germanium interfacial diffusion at the coincidence-lattice interface of Cu(111) against N-terminated WC-type TaN(0001), matched at 4:3 surface cells, rotated by 30°, TaN strained by -0.6% and -0.6%
functional: PBEsol
remark: the same calculation in r2SCAN missed its lab check; an idealized interface
migration barrier of the pair of substitutional Ge and a vacancy on Cu sites (along [-101]): 1.02 eV
migration barrier of the pair of substitutional Ge and a vacancy on Cu sites (along [1-21]): 1.02 eV

fluorinated bixbyite Y2O3(111), with 3.1 F per nm², ligand transfer F* + TiCl4 → Cl* + TiFCl3, which hands Cl to a top Y atom (originally bonded to 3 O and 3 F), 1.94 nm² cell
functional: HSE06-D3(BJ)//r2SCAN+rVV10
remark: r2SCAN+rVV10 missed its lab check on barriers; the products lie above the transition state; the reagent may bind far more strongly at the surface's O; the saddle covers only part of the step
activation barrier (from the adsorbed state): 1.09 eV